Simulation summary

## GaN$_3$Sr$_3$ (Pnma, no. 62)
r2SCAN shifted to the HSE06 gap results
refractive index at long wavelengths: 2.44
electronic permittivity: 5.97
refractive index at 589 nm: 2.75
birefringence at long wavelengths: 0.058
birefringence at 589 nm: 0.289
onset of direct absorption at 1 per μm: 2.12 eV

## C20H32O2Si4 (P-1)
r2SCAN+rVV10 results
field gradient Vzz (O): 9.06 ×10²¹ V/m²
field gradient's asymmetry (O): 0.11
quadrupole coupling size (O): 5.61 MHz
highest NQR line (O): 1.68 MHz

## GeSe$_3$Sr$_2$ (C2/c, no. 15)
r2SCAN with spin–orbit coupling results
r2SCAN gap with the coupling: 2.42 eV

## PbU (I4$_1$/amd, no. 141)
r2SCAN meta-GGA results
largest spin moment within a sphere: 2.79 μB

## AsFeNTh (P4/nmm, no. 129)
r2SCAN meta-GGA results
mean electron effective mass: 0.72 m_e

## K2V3Br8 (C2/m)
r2SCAN+U+rVV10 results
formation energy: -1.4 eV/atom

## Ba$_2$Ga$_4$MgSn$_3$ (P-4m2, no. 115)
r2SCAN meta-GGA results
mean Bader basin volume (Ba): 28.7 Å³
mean Bader basin volume (Mg): 9.7 Å³
mean Bader basin volume (Ga): 27.0 Å³
mean Bader basin volume (Sn): 30.9 Å³

## LaNiSi (I4$_1$md, no. 109)
r2SCAN meta-GGA results
elastic constant (C11): 141 GPa
elastic constant (C12): 74.8 GPa
elastic constant (C13): 71.7 GPa
elastic constant (C33): 152 GPa
elastic constant (C44): 29.4 GPa
elastic constant (C66): 42.5 GPa